Simulation summary

sX-LDA run on Sn2HfSiO6 (space group #146), -2% biaxial strain in the (0001) plane finished: calculated Eg = 2.1 eV
HSE run on Ac2Se2Te (space group P-3m1) finished: unit-cell parameter a = 5.051 Å, unit-cell edge length c = 8.097 Å, crystal density = 6.866 g cm⁻³, nearest-neighbor distance averaged over all atoms = 3.144 Å, average bond length from Se to its 4 closest atoms = 3.057 Å
DFT-LDA run on Hf2Sn3S10 (space group #164) finished: cell volume per atom = 21 Å³/atom
GGA-PBEsol run on Ba2AlAu (space group #156) finished: softest optical mode frequency at q = 0 (negative if unstable) = 29.27 cm⁻¹, e-ph resistivity at room temperature (I ∥ ab) = 150.6 micro-ohm cm, c-axis resistivity due to electron-phonon scattering at room temperature = 221.6 micro-ohm cm, e-ph coupling constant = 1.089, electron mean free path at room temperature = 1.867 nm
HSE run on CaIn2SnO6 (space group R3), at 3 GPa finished: volume change = -1.820 %
GGA-PBEsol run on Fr2Se2S (space group #36) (remark: doubtful: the cell and its end members may not have kept one structure) finished: mixing energy relative to Fr2Se3 and Fr2S3 in the Cmc21 structure = 28.31 meV/atom
SCAN run on NaLiAg2HfS4 (space group #111), -1% biaxial strain in the (001) plane finished: E_strained − E_unstrained = 1.583 meV/atom, direction-averaged in-plane stress σip (positive for tension) = -0.955 GPa
LAK run on HfTaF6 (space group #225) (remark: doubtful: it includes the strain energy of another functional's geometry) finished: formation energy = -3.2 eV/atom
r²SCAN run on Nb2Ni (space group #140), +2.4% biaxial strain in the (100) plane finished: cell volume per atom = 16 Å³/atom
CHGNet 0.3.0 (machine-learned potential) run on AlGe2Sb (space group #122) (remark: doubtful: it relaxed to a cell whose proportions differ from the given one's by over 8%; without LO-TO splitting) finished: highest-frequency Γ mode without LO–TO splitting = 312 cm⁻¹
rev-vdW-DF2 run on CuInTe2 (space group R3m) (remark: doubtful: it includes the strain energy of another functional's geometry) finished: formation energy = -0.2 eV/atom; vs measured: CuInTe2 (I-42d): formation enthalpy -107.1 kJ/mol
HSE run on Zr2Nb (space group #139), on the lattice of Ta2Nb finished: calculated Eg = 0.0 eV
PET-OMat-S+D3(BJ) (machine-learned potential) run on Li3SbSe3S (space group #8) finished: formation energy = -0.8 eV/atom
SevenNet-l3i5 (machine-learned potential) run on Rb2PtO2 (space group #71) finished: cell volume per atom = 20 Å³/atom
GGA-PBEsol run on Pt3Au2 (space group #164) finished: basal-plane ρλ = 5.665 10⁻¹⁶ Ω m², bulk resistivity × MFP, c direction = 8.046 10⁻¹⁶ Ω m², isotropic Poisson ratio (VRH) = 0.401, longitudinal sound velocity vl (polycrystalline) = 3.852 km s⁻¹, transverse acoustic velocity vT in polycrystalline form = 1.569 km s⁻¹, elastic-constant Debye temperature TD = 210.8 K
r²SCAN-L run on Ru5Cu3 (space group #187), on the lattice of Ru5Pt3 finished: DOS within ~0.2 eV of EF = 0.837 states/eV per atom